[r2SCAN-L] PtSe6Ti2 (C2/m, monoclinic), under an applied pressure of 3 GPa: electronic density of states near the Fermi level (within about 0.2 eV) = 0.136 states/eV per atom
[DFT-LDA] BPd2Rh4Sc2 (I4/mmm, tetragonal) (remark: doubtful: it includes the strain energy of another functional's geometry): enthalpy of formation = -0.8 eV/atom